Calculated properties

## clean Cu(111), ordered monolayer of the thiol C4H10S (R-SH → RS* + ½ H2, R = butyl), 2-molecule cell, 5.21 molecules/nm²
r2SCAN+rVV10 on rev-vdW-DF2 geometries results
remark: not checked against measurements; without the metal adatoms that real thiolates bind
reaction energy per molecule (from the uncoated surface and the gas, negative if favourable): -1.59 eV